Simulation summary

| formula | symmetry | case | functional | ionisation energy [eV] |
|---|---|---|---|---|
| Ca₃LiO₆Os | R3̄c, No. 167 | (112̄0) slab, Ca₂O₂-terminated, with Ca beneath, from the bulk band edges | hybrid DFT (HSE06) | 3.97 |